First-principles data

With rev-vdW-DF2, we obtain for the surface reaction Al(CH3)2ClF_ads → Al(CH3)ClF_ads + CH3_ads at the Al/Ir-terminated (110) surface of IrAl (remark: this method puts whole depositions too far uphill) a reaction energy (each species adsorbed separately) of -0.66 eV. With RPBE//rev-vdW-DF2, we obtain for the reaction chain-C6* → 2 CCC* on Rh(211) (chain-C6: a chain of bare carbon atoms) (remark: not checked against measurements) a reaction energy (each species adsorbed separately) of -0.13 eV. With rev-vdW-DF2//r2SCAN+rVV10, we obtain for the reaction Mo(cht)(CO)3 → Mo(cht)(CO)3* (between the inhibitors; Mo(cht)(CO)3 = tricarbonyl(cycloheptatriene)molybdenum) at a full inhibitor layer of trimethoxy(propyl)silane (bound by Si(nPr)(OMe)3 → SiC5H13O2* + CH2O* + ½ H2; 2.0 per nm²) on bare Mo(110) (1.54 nm² cell) (remark: not checked against measurements; the inhibitors move aside, over an unknown barrier) a reaction energy (from the separated reactants to the adsorbed products) of -2.04 eV. With RPBE//rev-vdW-DF2, we obtain for the reaction Mo(CH3NCH2)(N(CH3)2)* → Mo(N(CH3)2)* + CH3NCH2* on Si-terminated tetragonal MoSi2(112) (remark: this method puts whole depositions too far uphill) a reaction energy (each species adsorbed separately) of 0.33 eV. Calculations on loss of one Cl atom from adsorbed SiClF3 to the surface, forming SiF3* and Cl*, on Si-terminated Mo5Si3(110) with rev-vdW-DF2 (remark: not checked against measurements) yield a reaction energy (each species adsorbed separately) of -1.39 eV. With r2SCAN+rVV10, we obtain for the etch step (*Si)SiH2F → *SiH + SiHF(g) (SiHF leaving) on Si(111), with one H on each top Si atom (1.15 nm² cell) (remark: this method missed its lab check on desorption) a reaction energy (to the separated products) of 2.55 eV. With r2SCAN+rVV10, we obtain for the reaction Hf(NEtMe)4 → HfC12H32N4(H)* (in which the surface's O-H bond parts, with what it took from the surface in brackets; Hf(NEtMe)4 = tetrakis(ethylmethylamido)hafnium) at a full inhibitor layer of acetylacetone (enol) (bound by Hacac + OH* → C5H7O2* + H2O; 3.3 per nm²), less one molecule per cell, on amorphous HfO2 with 6.7×10¹⁴ OH/cm² (lateral cell area: 1.19 nm²) (remark: not checked against measurements; a product has no bond to the surface, and might desorb; one patch of a glass that a learned potential made) a reaction energy (from the separated reactants to the adsorbed products) of 0.07 eV. With RPBE//rev-vdW-DF2, we obtain for the reaction cyclo[C(CH2CH3)CHCH(O)CHCH]* + O* → cyclo[C(CHCH3)CHCH(O)CHCH]* + OH* on Ru(10-11) (remark: not checked against measurements) a reaction energy (each species adsorbed separately) of 0.23 eV. Calculations on the reaction cyclo[CH(SiCl2)CHCHCHCH]* → (Cp)* + SiCl2* on Si-terminated ZrSi2(021) (axes c < a < b) with optB88-vdW//rev-vdW-DF2 (remark: not checked against measurements) yield a reaction energy (each species adsorbed separately) of -0.34 eV. Calculations on the reaction N-H* + N-SiH2I* → (N)2SiH2* + HI (later ligand exchange; following N-H* + SiH2I2 → N-SiH2I* + HI; the grafted Si is bonded to one NH of the surface) on β-Si3N4(0001) with 6.0 NH2 and 6.0 NH per nm² (1.50 nm² cell) with rev-vdW-DF2//r2SCAN+rVV10 (remark: not checked against measurements) yield a reaction energy (to the separated products) of 1.03 eV, a reaction energy (to the adsorbed products, before desorption) of 0.12 eV and a desorption energy of the gaseous product of 0.92 eV. Calculations on loss of one Cl atom from adsorbed SiClI to the surface, forming SiI* and Cl*, on Si-terminated NiSi2(111) with optB88-vdW//rev-vdW-DF2 (remark: not checked against measurements) yield a reaction energy (each species adsorbed separately) of -0.33 eV. With RPBE//rev-vdW-DF2, we obtain for the elementary step TaNCl* → TaCl* + N* over the nitrogen-terminated (10-11) facet of ε-phase TaN (remark: this method puts whole depositions too far uphill) a reaction energy (each species adsorbed separately) of 0.86 eV. Calculations on Co(cyclo-CCHCHCHCH)* → Co* + cyclo-CCHCHCHCH* on Co(0001) with r2SCAN+rVV10//rev-vdW-DF2 (remark: this method puts whole depositions too far uphill) yield a reaction energy (each species adsorbed separately) of 0.64 eV. Calculations on the reaction TaF5* + AlH2* → TaF4* + AlH2F* on the Al-terminated Al3Ta(110) surface with rev-vdW-DF2 (remark: this method puts whole depositions too far uphill) yield a reaction energy (each species adsorbed separately) of -0.77 eV. With rev-vdW-DF2, we obtain for CH2CNCH2* dissociation to CH2NCCH* + H* on the NiSi(111) surface exposing both Ni and Si (remark: not checked against measurements; the surface itself rearranges) a reaction energy (each species adsorbed separately) of -0.10 eV. With rev-vdW-DF2, we obtain for loss of one H atom from adsorbed CHOH to the surface, forming HCO* and H*, on Si-terminated TaSi2(10-12) (remark: not checked against measurements; the surface itself rearranges) a reaction energy (each species adsorbed separately) of -0.63 eV.